Relaxed structures from a DFT study of these cases, among others:
- a bilayer of GaSe-type Ga2SSe (S-Ga-Ga-Se from the bottom) on HfS2 in AbC AccA stacking; sites lettered from the bottom, anions in capitals, strained to a common lattice
- a bilayer of GaSe-type Ga2SSe (S-Ga-Ga-Se from the bottom) on HfS2 in AbC BaaB stacking; sites lettered from the bottom, anions in capitals, strained to a common lattice
- a bilayer of GaSe-type Ga2SSe (S-Ga-Ga-Se from the bottom) on HfS2 midway between AbC AccA and AbC BaaB stacking; sites lettered from the bottom, anions in capitals, strained to a common lattice
- a bilayer of GaSe-type Ga2SSe (S-Ga-Ga-Se from the bottom) on HfS2 in AbC CbbC stacking; sites lettered from the bottom, anions in capitals, strained to a common lattice
- a bilayer of GaSe-type Ga2SSe (S-Ga-Ga-Se from the bottom) on HfS2 sliding from AbC AccA to AbC BaaB stacking; sites lettered from the bottom, anions in capitals, strained to a common lattice
- a bilayer of GaSe-type Ga2SSe (S-Ga-Ga-Se from the bottom) on HfS2 with its upper layer shifted 1/6 of the cell's long diagonal from AbC CbbC stacking; sites lettered from the bottom, anions in capitals, strained to a common lattice
- a bilayer of GaSe-type Ga2SSe (S-Ga-Ga-Se from the bottom) on HfS2 with its upper layer shifted 5/12 of the cell's long diagonal from AbC CbbC stacking; sites lettered from the bottom, anions in capitals, strained to a common lattice
- a bilayer of GaSe-type Ga2SSe (S-Ga-Ga-Se from the bottom) on HfS2 with its upper layer shifted 7/12 of the cell's long diagonal from AbC CbbC stacking; sites lettered from the bottom, anions in capitals, strained to a common lattice

They can include metastable forms, forms that only their symmetry keeps from distorting, and reference structures, such as a clean host or a free molecule. Many lattices were held, and may come from another functional.

A free-standing sheet (2 Ga, 1 Hf, 3 S and 1 Se atoms), relaxed in r2SCAN+rVV10:
7
Lattice="3.1575 -1.823 0 3.1575 1.823 0 0 0 25" pbc="T T F"
S 0 0 6.866
Hf 2.105 0 8.296
S 4.21 0 9.725
S 4.21 0 13.426
Ga 2.105 0 14.47
Ga 2.105 0 16.904
Se 4.21 0 18.114

A free-standing sheet (2 Ga, 1 Hf, 3 S and 1 Se atoms), relaxed in r2SCAN+rVV10 with the layers' lateral shift held:
7
Lattice="3.1575 -1.823 0 3.1575 1.823 0 0 0 25" pbc="T T F"
S 0.001 0 7.002
Hf 2.107 0 8.432
S 4.207 0 9.861
S 5.275 0 13.304
Ga 3.167 0 14.348
Ga 3.146 0 16.782
Se 5.251 0 17.992

A free-standing sheet (2 Ga, 1 Hf, 3 S and 1 Se atoms), relaxed in r2SCAN+rVV10:
7
Lattice="3.1575 -1.823 0 3.1575 1.823 0 0 0 25" pbc="T T F"
S 0 0 7.154
Hf 2.105 0 8.584
S 4.21 0 10.013
S 0 0 13.124
Ga 4.21 0 14.168
Ga 4.21 0 16.602
Se 0 0 17.811

A free-standing sheet (2 Ga, 1 Hf, 3 S and 1 Se atoms), relaxed in r2SCAN+rVV10 with the layers' lateral shift held:
7
Lattice="3.1575 -1.823 0 3.1575 1.823 0 0 0 25" pbc="T T F"
S 6.314 0 7.132
Hf 2.104 0 8.562
S 4.211 0 9.991
S 0.519 0 13.159
Ga 4.73 0 14.202
Ga 4.743 0 16.636
Se 0.533 0 17.845

A free-standing sheet (2 Ga, 1 Hf, 3 S and 1 Se atoms), relaxed in r2SCAN+rVV10 with the layers' lateral shift held:
7
Lattice="3.1575 -1.823 0 3.1575 1.823 0 0 0 25" pbc="T T F"
S 0 0 7.099
Hf 2.105 0 8.528
S 4.21 0 9.958
S 1.05 0 13.189
Ga 5.259 0 14.233
Ga 5.265 0 16.666
Se 1.055 0 17.876

A free-standing sheet (2 Ga, 1 Hf, 3 S and 1 Se atoms), relaxed in r2SCAN+rVV10 with the layers' lateral shift held:
7
Lattice="3.1575 -1.823 0 3.1575 1.823 0 0 0 25" pbc="T T F"
S 0 0 7.112
Hf 2.106 0 8.542
S 4.209 0 9.971
S 1.582 0 13.174
Ga 5.79 0 14.217
Ga 5.786 0 16.651
Se 1.576 0 17.86

A free-standing sheet (2 Ga, 1 Hf, 3 S and 1 Se atoms), relaxed in r2SCAN+rVV10:
7
Lattice="3.1575 -1.823 0 3.1575 1.823 0 0 0 25" pbc="T T F"
S 0 0 7.13
Hf 2.105 0 8.559
S 4.21 0 9.988
S 2.105 0 13.143
Ga 0 0 14.186
Ga 0 0 16.62
Se 2.105 0 17.83

A free-standing sheet (2 Ga, 1 Hf, 3 S and 1 Se atoms), relaxed in r2SCAN+rVV10 with the layers' lateral shift held:
7
Lattice="3.1575 -1.823 0 3.1575 1.823 0 0 0 25" pbc="T T F"
S 6.314 0 6.995
Hf 2.103 0 8.424
S 4.213 0 9.853
S 3.145 0 13.31
Ga 1.045 0 14.354
Ga 1.063 0 16.788
Se 3.167 0 17.998

A free-standing sheet (2 Ga, 1 Hf, 3 S and 1 Se atoms), relaxed in rev-vdW-DF2:
7
Lattice="3.1648 -1.8272 0 3.1648 1.8272 0 0 0 25" pbc="T T F"
S 0 0 6.879
Hf 2.11 0 8.316
S 4.22 0 9.753
S 4.22 0 13.356
Ga 2.11 0 14.426
Ga 2.11 0 16.876
Se 4.22 0 18.115

A free-standing sheet (2 Ga, 1 Hf, 3 S and 1 Se atoms), relaxed in rev-vdW-DF2 with the layers' lateral shift held:
7
Lattice="3.1648 -1.8272 0 3.1648 1.8272 0 0 0 25" pbc="T T F"
S 0.001 0 6.999
Hf 2.112 0 8.436
S 4.217 0 9.873
S 5.289 0 13.246
Ga 3.175 0 14.316
Ga 3.153 0 16.766
Se 5.262 0 18.005

A free-standing sheet (2 Ga, 1 Hf, 3 S and 1 Se atoms), relaxed in rev-vdW-DF2:
7
Lattice="3.1648 -1.8272 0 3.1648 1.8272 0 0 0 25" pbc="T T F"
S 0 0 7.15
Hf 2.11 0 8.586
S 4.22 0 10.025
S 0 0 13.066
Ga 4.22 0 14.136
Ga 4.22 0 16.586
Se 0 0 17.826

A free-standing sheet (2 Ga, 1 Hf, 3 S and 1 Se atoms), relaxed in rev-vdW-DF2 with the layers' lateral shift held:
7
Lattice="3.1648 -1.8272 0 3.1648 1.8272 0 0 0 25" pbc="T T F"
S 6.329 0 7.122
Hf 2.109 0 8.559
S 4.221 0 9.997
S 0.519 0 13.105
Ga 4.739 0 14.174
Ga 4.755 0 16.625
Se 0.536 0 17.864

A free-standing sheet (2 Ga, 1 Hf, 3 S and 1 Se atoms), relaxed in rev-vdW-DF2 with the layers' lateral shift held:
7
Lattice="3.1648 -1.8272 0 3.1648 1.8272 0 0 0 25" pbc="T T F"
S 0 0 7.095
Hf 2.11 0 8.531
S 4.22 0 9.969
S 1.052 0 13.131
Ga 5.271 0 14.201
Ga 5.278 0 16.651
Se 1.058 0 17.89

A free-standing sheet (2 Ga, 1 Hf, 3 S and 1 Se atoms), relaxed in rev-vdW-DF2 with the layers' lateral shift held:
7
Lattice="3.1648 -1.8272 0 3.1648 1.8272 0 0 0 25" pbc="T T F"
S 0 0 7.103
Hf 2.111 0 8.539
S 4.218 0 9.977
S 1.587 0 13.12
Ga 5.803 0 14.189
Ga 5.799 0 16.639
Se 1.58 0 17.879

A free-standing sheet (2 Ga, 1 Hf, 3 S and 1 Se atoms), relaxed in rev-vdW-DF2:
7
Lattice="3.1648 -1.8272 0 3.1648 1.8272 0 0 0 25" pbc="T T F"
S 0 0 7.122
Hf 2.11 0 8.558
S 4.22 0 9.996
S 2.11 0 13.088
Ga 0 0 14.157
Ga 0 0 16.608
Se 2.11 0 17.847

A free-standing sheet (2 Ga, 1 Hf, 3 S and 1 Se atoms), relaxed in rev-vdW-DF2 with the layers' lateral shift held:
7
Lattice="3.1648 -1.8272 0 3.1648 1.8272 0 0 0 25" pbc="T T F"
S -0.001 0 6.991
Hf 2.108 0 8.428
S 4.222 0 9.865
S 3.153 0 13.252
Ga 1.047 0 14.322
Ga 1.065 0 16.772
Se 3.175 0 18.012

A free-standing sheet (2 Ga, 1 Hf, 3 S and 1 Se atoms), relaxed in optB86b-vdW:
7
Lattice="3.159 -1.8239 0 3.159 1.8239 0 0 0 25" pbc="T T F"
S 0 0 6.879
Hf 2.106 0 8.319
S 4.212 0 9.758
S 4.212 0 13.358
Ga 2.106 0 14.429
Ga 2.106 0 16.875
Se 4.212 0 18.116

A free-standing sheet (2 Ga, 1 Hf, 3 S and 1 Se atoms), relaxed in optB86b-vdW with the layers' lateral shift held:
7
Lattice="3.159 -1.8239 0 3.159 1.8239 0 0 0 25" pbc="T T F"
S 0.001 0 6.998
Hf 2.109 0 8.438
S 4.209 0 9.878
S 5.28 0 13.248
Ga 3.17 0 14.319
Ga 3.146 0 16.765
Se 5.252 0 18.007

A free-standing sheet (2 Ga, 1 Hf, 3 S and 1 Se atoms), relaxed in optB86b-vdW:
7
Lattice="3.159 -1.8239 0 3.159 1.8239 0 0 0 25" pbc="T T F"
S 0 0 7.147
Hf 2.106 0 8.586
S 4.212 0 10.027
S 0 0 13.071
Ga 4.212 0 14.142
Ga 4.212 0 16.587
Se 0 0 17.829

A free-standing sheet (2 Ga, 1 Hf, 3 S and 1 Se atoms), relaxed in optB86b-vdW with the layers' lateral shift held:
7
Lattice="3.159 -1.8239 0 3.159 1.8239 0 0 0 25" pbc="T T F"
S 6.317 0 7.119
Hf 2.105 0 8.558
S 4.213 0 9.999
S 0.518 0 13.109
Ga 4.731 0 14.18
Ga 4.747 0 16.626
Se 0.535 0 17.868

A free-standing sheet (2 Ga, 1 Hf, 3 S and 1 Se atoms), relaxed in optB86b-vdW with the layers' lateral shift held:
7
Lattice="3.159 -1.8239 0 3.159 1.8239 0 0 0 25" pbc="T T F"
S 0 0 7.092
Hf 2.106 0 8.532
S 4.212 0 9.972
S 1.05 0 13.135
Ga 5.261 0 14.206
Ga 5.268 0 16.652
Se 1.056 0 17.893

A free-standing sheet (2 Ga, 1 Hf, 3 S and 1 Se atoms), relaxed in optB86b-vdW with the layers' lateral shift held:
7
Lattice="3.159 -1.8239 0 3.159 1.8239 0 0 0 25" pbc="T T F"
S 0 0 7.101
Hf 2.107 0 8.54
S 4.211 0 9.981
S 1.584 0 13.123
Ga 5.793 0 14.194
Ga 5.789 0 16.64
Se 1.577 0 17.881

A free-standing sheet (2 Ga, 1 Hf, 3 S and 1 Se atoms), relaxed in optB86b-vdW:
7
Lattice="3.159 -1.8239 0 3.159 1.8239 0 0 0 25" pbc="T T F"
S 0 0 7.116
Hf 2.106 0 8.555
S 4.212 0 9.996
S 2.106 0 13.094
Ga 0 0 14.165
Ga 0 0 16.611
Se 2.106 0 17.852

A free-standing sheet (2 Ga, 1 Hf, 3 S and 1 Se atoms), relaxed in optB86b-vdW with the layers' lateral shift held:
7
Lattice="3.159 -1.8239 0 3.159 1.8239 0 0 0 25" pbc="T T F"
S 0 0 6.99
Hf 2.104 0 8.43
S 4.215 0 9.87
S 3.147 0 13.254
Ga 1.045 0 14.325
Ga 1.063 0 16.771
Se 3.17 0 18.013

A free-standing sheet (2 Ga, 1 Hf, 3 S and 1 Se atoms), relaxed in LDA:
7
Lattice="3.1116 -1.7965 0 3.1116 1.7965 0 0 0 25" pbc="T T F"
S 0 0 6.969
Hf 2.074 0 8.398
S 4.149 0 9.828
S 4.149 0 13.356
Ga 2.074 0 14.411
Ga 2.074 0 16.816
Se 4.149 0 18.036

A free-standing sheet (2 Ga, 1 Hf, 3 S and 1 Se atoms), relaxed in LDA with the layers' lateral shift held:
7
Lattice="3.1116 -1.7965 0 3.1116 1.7965 0 0 0 25" pbc="T T F"
S 0 0 7.104
Hf 2.076 0 8.533
S 4.147 0 9.963
S 5.197 0 13.235
Ga 3.12 0 14.29
Ga 3.102 0 16.696
Se 5.176 0 17.916

A free-standing sheet (2 Ga, 1 Hf, 3 S and 1 Se atoms), relaxed in LDA:
7
Lattice="3.1116 -1.7965 0 3.1116 1.7965 0 0 0 25" pbc="T T F"
S 0 0 7.272
Hf 2.074 0 8.7
S 4.149 0 10.134
S 0 0 13.044
Ga 4.149 0 14.1
Ga 4.149 0 16.505
Se 0 0 17.725

A free-standing sheet (2 Ga, 1 Hf, 3 S and 1 Se atoms), relaxed in LDA with the layers' lateral shift held:
7
Lattice="3.1116 -1.7965 0 3.1116 1.7965 0 0 0 25" pbc="T T F"
S -0.001 0 7.243
Hf 2.074 0 8.672
S 4.15 0 10.105
S 0.511 0 13.083
Ga 4.66 0 14.138
Ga 4.675 0 16.544
Se 0.526 0 17.764

A free-standing sheet (2 Ga, 1 Hf, 3 S and 1 Se atoms), relaxed in LDA with the layers' lateral shift held:
7
Lattice="3.1116 -1.7965 0 3.1116 1.7965 0 0 0 25" pbc="T T F"
S 0 0 7.206
Hf 2.075 0 8.635
S 4.149 0 10.067
S 1.033 0 13.117
Ga 5.181 0 14.172
Ga 5.19 0 16.577
Se 1.041 0 17.797

A free-standing sheet (2 Ga, 1 Hf, 3 S and 1 Se atoms), relaxed in LDA with the layers' lateral shift held:
7
Lattice="3.1116 -1.7965 0 3.1116 1.7965 0 0 0 25" pbc="T T F"
S 0 0 7.215
Hf 2.075 0 8.643
S 4.148 0 10.075
S 1.558 0 13.105
Ga 5.705 0 14.16
Ga 5.704 0 16.565
Se 1.555 0 17.786

A free-standing sheet (2 Ga, 1 Hf, 3 S and 1 Se atoms), relaxed in LDA:
7
Lattice="3.1116 -1.7965 0 3.1116 1.7965 0 0 0 25" pbc="T T F"
S 0 0 7.231
Hf 2.074 0 8.659
S 4.149 0 10.091
S 2.074 0 13.076
Ga 0 0 14.131
Ga 0 0 16.536
Se 2.074 0 17.756

A free-standing sheet (2 Ga, 1 Hf, 3 S and 1 Se atoms), relaxed in LDA with the layers' lateral shift held:
7
Lattice="3.1116 -1.7965 0 3.1116 1.7965 0 0 0 25" pbc="T T F"
S 0 0 7.09
Hf 2.073 0 8.519
S 4.15 0 9.95
S 3.104 0 13.246
Ga 1.032 0 14.3
Ga 1.043 0 16.706
Se 3.118 0 17.926

A free-standing sheet (2 Ga, 1 Hf, 3 S and 1 Se atoms), relaxed in r2SCAN+rVV10 with the layers' lateral shift held:
7
Lattice="3.1575 -1.823 0 3.1575 1.823 0 0 0 25" pbc="T T F"
S 3.157 1.822 7.06
Hf 2.105 -0.002 8.489
S 4.21 0.003 9.918
S 1.051 0.443 13.24
Ga 5.26 0.447 14.284
Ga 5.264 0.466 16.718
Se 1.055 0.466 17.927
